DFT results

1. alpha-cristobalite SiO2 (101) surface, single silanol coverage 4.9 /nm², reaction O-V(NMe2)3* → O-VH(NMe2)2* + MeN=CH2 (β-hydride elimination; following O-H* + V(NMe2)4 → O-V(NMe2)3* + HNMe2; the grafted V is bonded to one O of the surface), 1.63 nm² surface cell: transition-state theory on r²SCAN+rVV10 (remark: not checked against measurements; the products lie above the transition state; the reference surface isn't in its lowest form) log10 kIS→TS (k in s⁻¹, IS = start of the path) at 100 °C -16.0, log10 kIS→TS (k in s⁻¹, IS = start of the path) at 200 °C -10.0, log10 kIS→TS (k in s⁻¹, IS = start of the path) at 300 °C -6.0, log10 kIS→TS (k in s⁻¹, IS = start of the path) at 400 °C -3.2